At the rev-vdW-DF2//r2SCAN+rVV10 level, the reaction MoCl5 → MoCl4* + Cl* (dissociative adsorption) on Ni(111) surface, no adsorbates or surface termination groups (0.83 nm² surface cell) (remark: not checked against measurements) shows an adsorption energy before reaction, E(adsorbed) − E(separated) of -3.74 eV, a reaction energy with the separated reactants as the zero of energy, to the product of -3.81 eV and a best-site reaction energy, separated reactants to product (best of the sites found) of -4.08 eV.
At the ωB97M-V/SMD//B3LYP-D4 level, the second intermediate in the aqueous cleavage of the Si-O bond of Si(OSiH3)3-OH (a cluster model of SiO2) by HO2⁻ (keeping its O-O bond) (3 further explicit waters, etchant at 1 mol/L, associative path; at this point: adduct) shows a Wiberg bond index of the Si–O bond to the leaving group of 0.40, a q_IAO(central Si) of 1.85 e and an IAO partial charge of the leaving oxygen atom of -0.74 e.
According to PBEsol on r2SCAN geometries, an extra Ga atom in amorphous Y2O3 (charge +3, mean over cells) (remark: not checked against measurements; a learned potential made the glass) has an activation barrier for moving 10 Å from the ground-state site of 4.04 eV.
At the DFT (r2SCAN) level, an O atom (bonded to 1 In and 3 Zn; 3.19 Å from the defect) at an O vacancy (charge 0; the missing O was bonded to 2 In and 2 Zn; nearest metals Zn at 1.7 Å, In at 1.9 Å, In at 2.3 Å, Zn at 2.3 Å and Zn at 2.9 Å) in amorphous indium-zinc oxide (1:5 In:Zn) (remark: such values missed their lab check; a learned potential made the glass; it may ionize in a larger cell) shows a ¹⁷O quadrupole coupling C_Q (eQV_zz/h) of -2.21 MHz and a ηQ of 0.78.
According to transition-state theory on r2SCAN+rVV10, Zr/Cu(111) (single adatom, B step, triangular microfacet) (remark: this method missed its lab check on barriers; the adatom is metastable, as it's lower once it enters or rearranges the surface) has a step-edge diffusion hop rate per path along the lower side of the step at 25 °C of 5.9e+08 s⁻¹, a step-edge diffusion hop rate per path along the lower side of the step at 100 °C of 3e+09 s⁻¹, a step-edge diffusion hop rate per path along the lower side of the step at 250 °C of 1.9e+10 s⁻¹ and a step-edge diffusion hop rate per path along the lower side of the step at 400 °C of 5.4e+10 s⁻¹.
According to HSE06 on r2SCAN geometries, an O atom (bonded to 3 Ga; to 2 Ga without the defect; 3.25 Å from the defect) at interstitial H (charge +1; as a hydroxyl; nearest metals Ga at 2.4 Å, Zn at 2.5 Å, Ga at 3.0 Å, Ga at 3.1 Å and Ga at 3.2 Å) in amorphous gallium-zinc oxide (5:1 Ga:Zn) (remark: such values missed their lab check; a learned potential made the glass) has a ¹⁷O quadrupole coupling C_Q (eQV_zz/h) of 5.07 MHz.
At the r2SCAN on r2SCAN+rVV10 geometries level, an O atom (in C5H7O2; bonded to C, and to 2 La of the surface) of reacted acetylacetone (enol) (split into C5H7O2 (on La) and H (on O)) on hydroxylated (0001) surface of hexagonal La2O3 with 10.0 OH groups per nm² (surface coverage 0.83 nm⁻²) (remark: one of several forms of this termination; the surface is metastable, as it has a lower form; other products may be lower) shows a ground-state q_Bader(O) of -1.27 e.
At the harmonic transition-state theory on r2SCAN+rVV10//rev-vdW-DF2 level, CH3NH2* → CH3NH* + H* on the Al-terminated D0₂₃ ZrAl3(110) surface (remark: the same calculation in rev-vdW-DF2 missed its lab check on barriers; a stray imaginary mode, so a lower structure may lie near) shows a decadic logarithm of the forward rate coefficient in s⁻¹ at 200 °C of 2.9, a decadic logarithm of the forward rate coefficient in s⁻¹ at 300 °C of 4.8, a decadic logarithm of the forward rate coefficient in s⁻¹ at 400 °C of 6.2, a lg(k_rev/s⁻¹) at 300 °C, site-normalised, unit coverages of -3.1 and a common logarithm of the reaction probability per molecule striking the surface from the gas at 300 °C of -1.4.